With r²SCAN, we obtain for monoclinic (P21/c) Hf0.25Zr0.75O2 with Ti on 3.12% of the cation sites (stress-free, one quasi-random Zr24Hf7TiO64 cell) (remark: not checked against measurements) an E − E_Pca2_1 of -53.4 meV per formula unit. With BEEF-vdW on rev-vdW-DF2 geometries, we obtain for an ordered monolayer of the alkyne C20H38 (R-C≡CH → RCC* + ½ H2, R = octadecyl) on unmodified cobalt (0001) (3.81 molecules/nm², 1 per cell) (remark: not checked against measurements; uncertain by about 0.2 μB) a m_spin(coated FM slab) − m_spin(uncoated FM slab) of -1.2 μB per molecule. Calculations on a pair made of F incorporated on the O sublattice and Fe incorporated on the Ga sublattice in monoclinic gallium oxide (charge 0, spin 2, on the O site with 3 Ga at a mean 1.91 Å and the Ga site with 6 O at a mean 2.00 Å, about C1 symmetry, nucleus: F with 2 Ga at 1.90 to 2.13 Å and 1 Fe at 2.26 Å, part of the defect, 2.26 Å from the atom with the most spin) with PBEsol on HSE06 geometries yield a Voronoi spin population of the atom of 0.036 electrons. With ωB97M-V/C-PCM//B3LYP-D4, we obtain for the aqueous cleavage of the Zr-O bond of Zr(OH)3-OZr(OH)3 (a cluster model of ZrO2) by acid hydrolysis with H3O⁺ (4 further explicit waters, etchant at 1 mol/L, hydrolysis) (remark: this method missed its lab check; the metal has fewer neighbors than in many solids, so may react far more easily than its film; the metal may hold too few waters; ωB97M-V's barriers on metals are below measured ones; forms with a further bridge, which can be much lower, were left out) an overall free-energy barrier ΔG‡ (25 °C, largest climb from the reactants or any earlier minimum) of 64.8 kJ mol⁻¹ and a log10(k_Eyring/s⁻¹) per bond at 25 °C with 1 mol/L etchant of 1.4. With r2SCAN+rVV10, we obtain for (001)-oriented polar orthorhombic ZrO2 (space group Pca2_1) between short-circuited titanium-terminated TiN(111) electrodes (8 cation planes thick, rock-salt TiN strained to fit the film, abrupt single-domain model, polarization counted from cubic fluorite, with 1/2 F added for each outermost cation at its top interface) (remark: not checked against measurements; a band edge is near the Fermi level in r2SCAN+rVV10, so carriers may spill into the film; electrons in the film probably pin an interface's barrier) a change in mean electron barrier of both interfaces on polarization reversal (P_up − P_down) of 0.35 eV. Calculations on Al(CH3)2 adsorbed on Al-terminated Al3Ta(110) precovered with 17.2 F per nm² (1.4 nm² cell) with optB88-vdW//rev-vdW-DF2 (remark: the same calculation in rev-vdW-DF2 missed its lab check on clean surfaces; the surface itself rearranges; the layer rearranges into a lower form than its reference; may include a further rebuilding of the surface; the layer is metastable) yield a formation energy (reference species: Al(s), CH4(g), H2(g)) of -0.20 eV. Calculations on a Br atom (bonded to Ti) of intact adsorbed TiBr4 on Ir(111) (clean surface) (adsorption density 0.98 nm⁻²) with r2SCAN ΔSCF on r2SCAN+rVV10 geometries (remark: its lab check passed, but had no case like this) yield a BE(Br 3d5/2) relative to the Fermi edge with single-line experimental calibration of 68.08 eV. Calculations on a metal with a share of the trapped electrons at an O vacancy holding one H (charge -1; with two electrons trapped on metals) in amorphous In-Ga-Zn oxide (In:Ga:Zn = 2:3:1) with HSE06 on r2SCAN geometries (remark: such values missed their lab check, which had only other elements; a learned potential made the glass; some sites may ionize in a larger cell; some sites aren't minima in HSE06; some sites include a lasting rearrangement of the glass; most sites are probably less stable than at charge +1) yield a ¹¹⁵In NMR quadrupolar coupling magnitude abs(C_Q), averaged over 26 In sites of 264 MHz, a ¹¹⁵In C_Q magnitude (min. of 26 In sites) of 101 MHz, a max abs(C_Q) for ¹¹⁵In over 26 sites where that atom is In of 417 MHz, a 1σ scatter of absolute ¹¹⁵In C_Q values over 26 sites occupied by In of 80 MHz, a 6-site mean of the magnitude of C_Q = eQV_zz/h for In-115 bound to 3 O of 309 MHz and a 14-site mean of the magnitude of C_Q = eQV_zz/h for In-115 bound to 4 O of 255 MHz. Calculations on an IrAl(110)/FE-ZrO2(001) (Pca2_1)/IrAl(110) junction at zero bias (short circuit) (8 cation planes thick, CsCl-type IrAl strained to fit the film, abrupt single-domain model, polarization counted from cubic fluorite, polarized from bottom to top, with one O moved from the film's outermost layer into the electrode at the top interface, one per 80 Å², neutral cell) with r2SCAN+rVV10 (remark: this method missed its lab check) yield an O transfer energy from the film into the electrode of 3.44 eV. With binary-encounter-Bethe (BEB) theory on G0W0 levels//ωB97X-D3(BJ), we obtain for gaseous Ni(CO)2(OH2) (name: aquadicarbonylnickel) (remark: not checked against measurements) a total electron-impact ionization cross section at the peak of 13.9 Å² and an electron energy E_max at peak ionization cross section of 101 eV. With harmonic transition-state theory on rev-vdW-DF2, we obtain for the reaction Cu(CH3N(CH2)CH2CH(CH3)O)(dmap)* → Cu(dmap)* + CH3N(CH2)CH2CH(CH3)O* on Al/Cu-terminated θ-CuAl2(101) (dmap: 1-dimethylamino-2-propoxide) (remark: this method missed its lab check on barriers; the surface itself rearranges; no saddle was found on the path) a log10 of the reverse rate coefficient in s⁻¹ per surface site at 300 °C, for unit coverages of the reacting species of 2.9. With LDA, we obtain for ZrO2:Zn (Pca2₁, 3.12% cation-site substitution, 1.56% of O sites vacant for charge balance) (Zr31ZnO63 SQS supercell, one configuration, matched to the polar phase's (111) plane at +2% biaxial strain, own lowest-energy orientation) (remark: not checked against measurements) a shortest edge length of the pseudo-cubic unit cell of 5.055 Å, an intermediate pseudocubic lattice parameter of 5.069 Å and a longest pseudocubic lattice parameter of 5.253 Å.